Relaxed structures from a DFT study of CH3CCH2 adsorbed on Si/Ti-terminated Ti5Si3(0001)

They can include metastable forms and reference structures, such as a clean host or a free molecule. Learned potentials proposed many of the starting structures, and made any amorphous part.

A slab (C3H5Si36Ti54, net moment 2.6 μB), relaxed in rev-vdW-DF2 with the first 48 atoms held:
98
Lattice="12.894 0 0 -6.447 11.1665 0 0 0 25" pbc="T T F"
Si 6.447 0.807 6
Si 2.525 1.458 6
Si 10.369 1.458 6
Ti 0 1.858 6
Ti 4.838 2.793 6
Ti 8.056 2.793 6
Si 0 4.529 6
Si 3.922 5.18 6
Si 8.972 5.18 6
Ti 6.447 5.58 6
Ti -1.609 6.515 6
Ti 1.609 6.515 6
Si 6.447 8.251 6
Si -2.525 8.902 6
Si 2.525 8.902 6
Ti 0 9.303 6
Ti -4.838 10.237 6
Ti 4.838 10.237 6
Ti 4.298 0 7.276
Ti 8.596 0 7.276
Ti -2.149 3.722 7.276
Ti 2.149 3.722 7.276
Ti -4.298 7.444 7.276
Ti 4.298 7.444 7.276
Ti 1.609 0.929 8.552
Ti 11.285 0.929 8.552
Ti 6.447 1.864 8.552
Si 3.922 2.264 8.552
Si 8.972 2.264 8.552
Si 0 2.915 8.552
Ti 4.838 4.651 8.552
Ti 8.056 4.651 8.552
Ti 0 5.586 8.552
Si -2.525 5.987 8.552
Si 2.525 5.987 8.552
Si 6.447 6.637 8.552
Ti -1.609 8.373 8.552
Ti 1.609 8.373 8.552
Ti 6.447 9.308 8.552
Si -3.922 9.709 8.552
Si 3.922 9.709 8.552
Si 0 10.36 8.552
Ti 4.298 0 9.829
Ti 8.596 0 9.829
Ti -2.149 3.722 9.829
Ti 2.149 3.722 9.829
Ti -4.298 7.444 9.829
Ti 4.298 7.444 9.829
Ti -0.01 1.829 11.021
Ti -4.866 10.238 11.034
Si 6.442 0.785 11.073
Si 2.542 1.466 11.118
Si 10.336 1.48 11.12
Ti 4.857 2.809 11.087
Ti 8.022 2.806 11.08
Si -0.007 4.473 11.136
Si 3.893 5.195 11.083
Si 8.983 5.189 11.067
Ti 6.438 5.539 11.079
Ti -1.584 6.526 11.088
Ti 1.575 6.521 11.085
Si 6.452 8.2 11.112
Si -2.568 8.92 11.126
Si 2.554 8.925 11.108
Ti -0.012 9.276 11.086
Ti 4.896 10.262 11.085
Ti 4.339 0.036 12.537
Ti 8.537 0.017 12.527
Ti 2.195 3.726 12.538
Ti 10.668 3.757 12.539
Ti 4.287 7.421 12.525
Ti 8.591 7.378 12.538
Ti 1.437 0.833 13.478
Ti 11.328 0.888 13.524
Ti 6.432 1.843 13.467
Si -0.022 2.993 13.483
Ti 4.81 4.657 13.47
Ti 8.052 4.651 13.463
Ti -0.004 5.619 13.482
Ti -1.585 8.352 13.482
Ti 1.587 8.359 13.452
Ti 6.495 9.339 13.494
Si -3.865 9.676 13.516
Si 3.881 9.721 13.564
Si 3.938 2.273 13.703
Si 8.93 2.273 13.682
Si -2.491 6.009 13.736
Si 2.488 6.002 13.702
Si 6.438 6.603 13.678
Si -0.005 10.31 13.723
C -0.028 0.071 14.784
C 5.284 10.357 15.111
H 5.575 9.236 15.249
H 1.779 1.13 15.57
C 0.877 0.542 15.911
H 4.746 10.535 16.058
H -5.159 10.869 16.495
H 0.355 1.242 16.583

A slab (C3H5Si36Ti54, net moment 1.1 μB), relaxed in rev-vdW-DF2 with the first 48 atoms held:
98
Lattice="12.894 0 0 -6.447 11.1665 0 0 0 25" pbc="T T F"
Si 6.447 0.807 6
Si 2.525 1.458 6
Si 10.369 1.458 6
Ti 0 1.858 6
Ti 4.838 2.793 6
Ti 8.056 2.793 6
Si 0 4.529 6
Si 3.922 5.18 6
Si 8.972 5.18 6
Ti 6.447 5.58 6
Ti -1.609 6.515 6
Ti 1.609 6.515 6
Si 6.447 8.251 6
Si -2.525 8.902 6
Si 2.525 8.902 6
Ti 0 9.303 6
Ti -4.838 10.237 6
Ti 4.838 10.237 6
Ti 4.298 0 7.276
Ti 8.596 0 7.276
Ti -2.149 3.722 7.276
Ti 2.149 3.722 7.276
Ti -4.298 7.444 7.276
Ti 4.298 7.444 7.276
Ti 1.609 0.929 8.552
Ti 11.285 0.929 8.552
Ti 6.447 1.864 8.552
Si 3.922 2.264 8.552
Si 8.972 2.264 8.552
Si 0 2.915 8.552
Ti 4.838 4.651 8.552
Ti 8.056 4.651 8.552
Ti 0 5.586 8.552
Si -2.525 5.987 8.552
Si 2.525 5.987 8.552
Si 6.447 6.637 8.552
Ti -1.609 8.373 8.552
Ti 1.609 8.373 8.552
Ti 6.447 9.308 8.552
Si -3.922 9.709 8.552
Si 3.922 9.709 8.552
Si 0 10.36 8.552
Ti 4.298 0 9.829
Ti 8.596 0 9.829
Ti -2.149 3.722 9.829
Ti 2.149 3.722 9.829
Ti -4.298 7.444 9.829
Ti 4.298 7.444 9.829
Ti 6.456 5.544 11.014
Si -2.527 8.896 11.044
Si 6.446 0.75 11.121
Si 2.537 1.464 11.095
Si 10.338 1.471 11.085
Ti -0.007 1.827 11.072
Ti 4.842 2.771 11.085
Ti 8.005 2.818 11.122
Si 0.008 4.487 11.098
Si 3.904 5.18 11.103
Si 9.009 5.204 11.09
Ti -1.564 6.517 11.075
Ti 1.59 6.526 11.094
Si 6.451 8.192 11.142
Si 2.558 8.921 11.091
Ti 0.014 9.256 11.061
Ti -4.859 10.231 11.092
Ti 4.882 10.245 11.084
Ti 8.62 0.017 12.541
Ti 10.734 3.708 12.531
Ti 4.253 7.447 12.544
Ti -4.212 7.506 12.537
Ti -2.194 11.066 12.486
Ti 2.154 3.736 12.565
Ti 1.552 0.909 13.435
Ti 11.293 0.925 13.444
Ti 5.043 4.586 13.433
Ti -1.6 8.373 13.445
Ti 6.401 1.874 13.537
Ti 8.06 4.699 13.488
Ti 0.025 5.556 13.469
Si 6.474 6.724 13.499
Ti 1.627 8.367 13.465
Ti 6.442 9.345 13.481
Si 3.882 2.188 13.619
Si 0.008 10.325 13.614
Si 8.905 2.306 13.693
Si -0.01 2.887 13.675
Si -2.466 6.001 13.668
Si 2.514 5.995 13.716
Si 3.95 9.731 13.694
Si -3.972 9.748 13.771
C 6.506 3.778 14.709
H 4.915 1.784 14.794
C 7.674 3.054 15.035
H 5.853 4.113 15.553
H 9.012 2.202 16.538
C 8.126 2.849 16.473
H 8.378 3.813 16.946
H 7.322 2.382 17.065
